Simulation summary

compound; symmetry; case; method; remark; net magnetization [μB/atom]
(110)-oriented intermetallic RhCoZnSn surface; F-43m, cubic; 8.6 Å slab; HSE; -; 0.4
vanadium manganese telluride (VMn3Te8); R-3m, rhombohedral; -; vdW-DF-C09; -; 0.9
intermetallic CrAg8; I4/mmm, tetragonal; -; HSE; -; 0.5
intermetallic MnFe4; P-1, triclinic; -; BEEF-vdW; -; 1.9
KReClF5; I4mm; -; r²SCAN; -; 0.2
Rh2Ni3; -; (0001) film, about 10 Å thick ({111} on the underlying cubic axes), with Co for the outermost Ni; r²SCAN; -; 1.3
intermetallic Co3Pt4Cu; P4/mmm, tetragonal; -; r²SCAN; -; 0.9
(11-20)-oriented intermetallic Ru2Ir2Co surface; R3m, rhombohedral; 9.3 Å slab; SOGGA; -; 0.3
(010)-oriented intermetallic MnIr5 surface; Cmmm, orthorhombic; 22.7 Å slab; rMS-RPBEl; -; 0.4
intermetallic Rh6NiPt; Cmmm, orthorhombic; -; HSE; doubtful; 0.4
intermetallic Mn4FePtNi4; P4/m, tetragonal; -; WC; -; 2.1
(110)-oriented L10 CoNi surface; -; 3.4 Å slab; rMGGAC; -; 1.4
intermetallic RhCo4Pt3; C2/m, monoclinic; -; WC; -; 1.1
dysprosium copper antimonide (DyCuSb2); P4/nmm, tetragonal; -; LDA+U; -; 1.3
Co; -; film with its surfaces parallel to the (0001) planes, ~10 Å thick, outermost Co replaced by Rh; r²SCAN; -; 1.4
strontium manganese antimonide (SrMnSb2); P4/nmm, tetragonal; (100) surface, 4.4 Å slab; r²SCAN; not the ground state; 1.0